SrV(PO4)2 (#12)
functional: r2SCAN+U
formation energy: -2.80 eV per atom

In2MoO6 (#136)
functional: r2SCAN meta-GGA
formation energy: -1.89 eV per atom

LuY3O6 (#5)
functional: r2SCAN meta-GGA
formation energy: -3.87 eV per atom

strontium diselenite (#2)
functional: r2SCAN meta-GGA
formation energy: -1.58 eV per atom

Be2(BO3)F (R-3c)
functional: r2SCAN meta-GGA
formation energy: -3.01 eV per atom

SrSnIrO6 (#163)
functional: r2SCAN meta-GGA
formation energy: -1.69 eV per atom

Ca2ZnTeO6 (R-3)
functional: r2SCAN meta-GGA
formation energy: -2.21 eV per atom

CaMoF5 (#15)
functional: r2SCAN+U
formation energy: -3.39 eV per atom